Simulation summary

free-standing rutile (P42/mnm) TiO₂(110) slab with 4 cation layers, in-plane lattice relaxed, with areas as cut, bare
functional: HSE06 on r2SCAN+rVV10 geometries
remark: not checked against measurements; the k-mesh can miss a band edge
ionisation energy I (mean of top and bottom faces): 8.51 eV
average electron affinity (EA) of the top and bottom surfaces: 4.82 eV
calculated band gap (counting any surface states): 3.69 eV

reaction GeH(GeH₃)₂-GeH₃ + OH⁻ (Ge-Ge cleavage, aqueous, Ge cluster model), 3 further explicit waters, etchant at 1 mol/L, direct path with no adduct
functional: ωB97M-V/SMD//B3LYP-D4
remark: this method missed its lab check; no saddle was found, so a constrained structure stands in for it
electronic energy of the first transition state relative to the separated reactants (Ge-O forms and Ge-Ge breaks): 42.5 kJ/mol

amorphous Al₂O₃ bearing 7.2 fluorine atoms per square nanometer, Cl atom (bonded to Ti, and to Al of the surface; Cl-Ti 2.66 Å, Cl-surface Al 2.30 Å) of intact adsorbed TiCl4, coverage 0.90 per nm²
functional: PBEsol ΔSCF on r2SCAN+rVV10 geometries
remark: not checked against measurements; one small patch, and a learned potential made the glass; the surface is metastable, as it has a lower form; partly dissociated, with a bond stretched by over 18%; a bond of the surface opens
Cl 2p3/2 binding energy minus that of Cl bonded to Ti in gaseous TiCl₄: -0.04 eV

S on Mo's site in free-standing monolayer 2H-MoS2
functional: dielectric-dependent range-separated hybrid r2SCAN
equilibrium charge state at midgap: 0.00 e
maximum stable charge state: 1 e
most negative stable charge state: -1 e

B20 PtAl (space group P2₁3), (110) top surface, current along [001], single crystal with fully diffuse surfaces
functional: r2SCAN + a Boltzmann size-effect model
remark: not checked against measurements; its bulk resistivity comes from a calculation that missed its lab check; leaves out conduction by topological surface states
film resistivity ρ at t = 5 nm, T = 295 K: 52.2 μΩ·cm
film resistivity ρ at t = 10 nm, T = 295 K: 39.2 μΩ·cm
film resistivity ρ at t = 20 nm, T = 295 K: 31.5 μΩ·cm

cubic Cu (space group Fm-3m), (111) cleavage through a layer of substitutional Ge on Cu sites, 4.52 Ge per nm² or 1 per 4 primitive cells of the plane, neutral cell, cut between atomic planes 2.06 Å apart, with Ge on the relaxed surface after cleaving
functional: r2SCAN
workfunction (of the face with Ge): 4.73 eV

reaction Ru(Me-amd)(CO)* → Ru(CO)* + Me-amd* on Ru(0001) precovered with 9.8 O per nm², 1.02 nm² cell, Me-amd: N,N'-dimethylacetamidinate
functional: RPBE//rev-vdW-DF2
remark: this method puts whole depositions too far uphill
reaction energy for separately adsorbed reactants and products: 0.79 eV

Al-doped polar orthorhombic HfO₂ (Pca2₁) with Al on 6.25% of cation sites, compensating vacancies on 1.56% of O sites, and the dopants filling adjacent cation planes normal to b in turn, stress-free, Hf30Al2O63 cell, lowest unconstrained path found for polarization reversal in 32 formula units
functional: r2SCAN+rVV10
saddle-point volume per cation site: 33.04 Å^3
calculated band gap (at the transition state): 4.68 eV

gas-phase ion-pair formation e⁻ + Mg(tBu)Cl → MgCl⁻ + tBu⁺ + e⁻
functional: r2SCAN-D4//ωB97X-D3(BJ)
remark: not checked against measurements
minimum energy thermochemically required for the reaction at 0 K: 7.07 eV

hydroxylated α-cristobalite SiO₂(101) (single silanols, 4.9 OH/nm²), band of the skeletal bend at N bonded to two C and Hf (mixed with the skeletal bend at Hf bonded to three N and two O; the lower in wavenumber of 2 such; 2 modes per cell) at the reacting site after the step O-H* + Hf(NEtMe)4 → O-Hf(NEtMe)3* + HNEtMe, 1.6 nm² cell
functional: r2SCAN+rVV10
remark: the product may have lower forms; less sure, as it couples to atoms that were held
participation of the named motion in the band: 44 %

Ru(cyclo[C(CHCH3)CHCHCHCH]) adsorbed on Ru/Si-terminated CsCl-type RuSi(110)
functional: rev-vdW-DF2
remark: this method missed its lab check
formation energy, ΔE_form, using solid Ru, CH₄ gas and H₂ gas as references: 7.00 eV

non-crystalline InGaZnO₄ formed by cooling at 270 kelvin per picosecond, O atom (neighbours Ga at 1.85 Å (which has 4 O), In at 2.06 Å (5 O), In at 2.14 Å (6 O)), defect-free, quenched sample 5
functional: HSE06 ΔSCF on r2SCAN geometries
remark: not checked against measurements; a learned potential made the glass
O 1s chemical shift in binding energy, referenced to the average of all O sites in the defect-free film: 0.01 eV

beta-Si3N4 (space group P63/m), vacancy of N, charge -2, spin 1/2, on the N site with 3 Si at a mean 1.74 Å, about Cs symmetry, nucleus: Si with 3 N at 1.79 to 1.82 Å and 1 Si at 2.47 Å, 2.47 Å from the atom with the most spin, mean of 2 alike
functional: HSE06
atomic spin population (Voronoi partitioning): 0.187 electrons
s contribution to the site's PAW-sphere spin magnetisation: 0.009 electrons
local p-channel spin population (PAW-sphere projection): 0.033 electrons
d-orbital spin population in the atom's PAW sphere: 0.022 electrons

gas-phase oxidative addition of CH₃CH₂I to Rh(CH₂CHCH₂)(CO) to form Rh(CH₂CHCH₂)(C₂H₅)I(CO)
functional: ωB97X-D3(BJ)
entropy of reaction at 298 K and 1 bar: -182.5 J/(mol K)
ΣZPE(products) − ΣZPE(reactants): 5.9 kJ/mol

gas-phase reaction InH2Ph → InH + C6H6
functional: ωB97M-V//PBE0-D3(BJ)
remark: not checked against measurements
single-step enthalpy barrier at 298 K: 241.7 kJ/mol
one-step activation free energy at 298 K and 1 bar: 238 kJ/mol
one-step activation free energy at 500 K and 1 bar: 238 kJ/mol
one-step activation free energy at 700 K and 1 bar: 238 kJ/mol

amorphous oxide with a metal composition of In:Ga:Zn = 2:2:1, In atom (bonded to 6 O at 2.13 to 2.35 Å), defect-free, quenched sample 1
functional: r2SCAN with semicore states
remark: such values missed their lab check, which had only other elements; a learned potential made the glass
¹¹⁵In NMR quadrupolar coupling parameter C_Q: 232 MHz

hexagonal Ta₂AlC (space group P6₃/mmc), Hᵢ, most stable site, H next to 3 Al and 2 Ta, H taken from H2 gas
functional: r2SCAN
remark: not checked against measurements
solution energy without ZPE correction: 0.39 eV
solution energy E_sol including zero-point energy: 0.40 eV

cleavage of the VH₃–H bond in gas-phase VH₄
functional: PBE0-D3(BJ)//ωB97X-D3(BJ)
remark: not checked against measurements
bond dissociation energy at 0 K: 1.56 eV

zincblende InP (space group F-43m), S_P
functional: r2SCAN+rVV10 with HSE06 band edges + a hydrogenic model with r2SCAN's band mass
remark: this method missed its lab check
(0/+) donor level above the valence band: 1.41 eV
(0/+) donor level below the conduction band: 0.01 eV
experiment: InP (F-43m): defect level below the conduction band = 7 meV (for S, donor)

TiN(111) bearing a full monolayer of O on the next N sites, one third of them capped with H, vs. amorphous HfO₂ at 6.7 OH/nm², initial uptake of tetrakis(dimethylamido)hafnium after the inhibitor butylphosphonic acid (100 Pa; a full layer wherever it stays), precursor at 10 Pa
functional: transition-state theory on rev-vdW-DF2//r2SCAN+rVV10 (no better than guessing on published processes)
remark: this method missed its lab check on sticking probabilities; first steps on ideal surfaces, not a film's selectivity; one patch of a glass that a learned potential made; this approach missed its lab check on selectivity; uptake on HfO2 is rough; uptake on oxidised TiN is rough
log10 of the uptake rate on oxidised TiN over that on HfO₂ at 150 °C: 9.7
log10 of the uptake rate on oxidised TiN over that on HfO₂ at 250 °C: 10.1
log10 of the uptake rate on oxidised TiN over that on HfO₂ at 350 °C: 10.3

amorphous oxide with a metal composition of In:Ga:Zn = 1:3:2, O atom (bonded to 1 Ga and 2 Zn; 2.65 Å from the defect) at interstitial H (charge -1; as H on metal; nearest metals Ga at 1.6 Å, Ga at 2.5 Å, Zn at 2.8 Å, Zn at 2.9 Å and Zn at 3.4 Å)
functional: r2SCAN
remark: not checked against measurements; a learned potential made the glass; usually not the lowest form at this charge; includes a lasting rearrangement of the glass; without the cell's charged background, about 0.2 eV higher per unit of positive charge; with the core hole its sign may differ
initial-state O 1s core-level binding energy shift relative to the O average in the defect-free film: -0.77 eV
defect-induced initial-state shift in the O 1s binding energy of the same atom: -0.39 eV

gas-phase reaction Cu(hfac)(vtms) → Cu(vtms) + hfac, hfac: hexafluoroacetylacetonate, vtms: vinyltrimethylsilane, SiC5H12
functional: r2SCAN+rVV10//PBE0-D3(BJ)
remark: not checked against measurements
reaction enthalpy ΔrH at T = 298 K: 511.5 kJ/mol

CH₃* → CH₂* + H* on Co(0001)
functional: rev-vdW-DF2
remark: not checked against measurements
reaction energy for separately adsorbed reactants and products: 0.10 eV

aqueous Zr(OH)₃-OZr(OH)₃ + HF + H₃O⁺ reaction (Zr–O cleavage, ZrO₂ cluster model), 3 further explicit waters, etchant at 1 mol/L, its parts already together, a path on which the metal first binds the new group
functional: LC-ωPBE-D3(BJ)/SMD//B3LYP-D4
remark: this method missed its lab check; includes the metal's uptake of water; the metal may hold too few waters; forms with a further bridge, which can be much lower, were left out
ΔGRC relative to isolated reactants (T = 25 °C): -125.5 kJ/mol
Gibbs free energy change at 25 °C from the separated reactants to transition state 1 (Zr-F bond-forming step): -93.8 kJ/mol
Gibbs free energy of the intermediate (bond intact, new non-water ligand on the metal) relative to the separated reactants at 25 °C: -175.8 kJ/mol
ΔG of TS2 vs. separated reactants (Zr–O cleavage, 25 °C): -126.4 kJ/mol
Gibbs free energy of the product complex relative to the separated reactants at 25 °C: -134.7 kJ/mol

yttrium-doped wurtzite Al₀.₇₅Sc₀.₂₅N (16.7% of cation sites), (0001) film at 0% biaxial strain, one quasi-random Al28Sc12Y8N48 cell
functional: LDA
remark: not checked against measurements
a-axis lattice parameter: 3.335 angstrom
lattice constant c: 4.969 angstrom

amorphous In-Ga-Zn oxide (In:Ga:Zn = 4:2:3), O atom (bonded to 2 In and 1 Ga; to 2 In, 1 Ga and 1 Zn without the defect; 2.77 Å from the defect) at an O vacancy holding one H (charge -1; as H on metal; the missing O was bonded to 1 In, 1 Ga and 2 Zn; nearest metals Ga at 1.7 Å, Zn at 2.1 Å, In at 2.5 Å, Zn at 2.9 Å and Zn at 3.5 Å)
functional: LAK on r2SCAN geometries
remark: such values missed their lab check; a learned potential made the glass; it may ionize in a larger cell; metals trap two of the electrons, and in HSE06 such forms are almost never as stable as charge +1
¹⁷O NMR quadrupolar coupling parameter C_Q: 5.08 MHz

M-phase (P21/c) ZrO₂ (-111) film with 10 layers of metal ions and vacuum on both sides, bare
functional: r2SCAN+rVV10
remark: not checked against measurements
layer-resolved ECoN averaged over both slab faces, cation layer 1 from the surface: 5.8
layer-resolved ECoN averaged over both slab faces, cation layer 2 from the surface: 6.8
layer-resolved ECoN averaged over both slab faces, cation layer 3 from the surface: 6.7
layer-resolved ECoN averaged over both slab faces, cation layer 4 from the surface: 6.7
layer-resolved ECoN averaged over both slab faces, cation layer 5 from the surface: 6.7

β-Ga2O3 (space group C2/m), N on O's site, charge -1, at a 4-fold site of O, Cs symmetry, atom: the defect's N, with 4 Ga as neighbours
functional: r2SCAN
single-atom spring constant k_max along the stiffest direction with all other atoms clamped: 32.3 eV/Å²
on-site force constant along the intermediate principal axis (all other atoms fixed): 19.7 eV/Å²
smallest eigenvalue of the on-site force-constant matrix with all other atoms held fixed: 16.8 eV/Å²

a 5-atom Ru cluster on monolayer WS2, lowest form found, unreacted with the surface
functional: PBEsol
remark: the same calculation in r2SCAN+rVV10 missed its lab check
per-atom dissociation energy of the supported cluster into isolated adatoms: 1.46 eV
detachment energy of one atom to an isolated adatom: 1.83 eV
energy per atom above the bulk-metal reference: 2.85 eV
energy released per atom on forming the adsorbed cluster from free gas-phase atoms (positive if exothermic): 4.92 eV

diamond-cubic Ge (space group Fd-3m), N on Ge's site next to P on Ge's site, at the measured lattice, charge 0, C3v symmetry, local vibrational mode: the 2nd highest of 3, 2-fold degenerate
functional: r2SCAN
harmonic frequency: 345 cm⁻¹
harmonic vibrational frequency (64-site supercell, single k-point): 349 cm⁻¹

substitutional chlorine impurity (Cl_O) in an amorphous oxide of In and Zn in the atomic ratio 2:1, at an O site originally bonded to In at 2.07 Å, In at 2.15 Å, In at 2.23 Å, In at 2.52 Å
functional: HSE06
remark: a learned potential made the glass; not checked against measurements; one site in one model; the ion has left its site, so it's more like an interstitial near a neutral vacancy; includes a lasting rearrangement of the glass
(-/+) transition level below the conduction band: -0.97 eV

AlN(0001) with θ(NH₂) = 0.75 and θ(NH₃) = 0.25 per top-layer Al atom, reaction Ru(chd)(CO)3 → Ru(chd)(CO)2* + CO (Ru(chd)(CO)3 = tricarbonyl(1,3-cyclohexadiene)ruthenium), 1.00 nm² cell, gas at 10 Pa
functional: transition-state theory on ωB97M-V//r2SCAN+rVV10
remark: r2SCAN+rVV10 missed its lab check on sticking probabilities; the polar slab has an unscreened field
log10 of the site-normalized net reaction rate in s⁻¹ at 150 °C, with competing channels neglected: -17.0
log10 of the site-normalized net reaction rate in s⁻¹ at 250 °C, with competing channels neglected: -13.8
log10 of the site-normalized net reaction rate in s⁻¹ at 350 °C, with competing channels neglected: -11.6
log10 of the site-normalized net reaction rate in s⁻¹ at 450 °C, with competing channels neglected: -10.0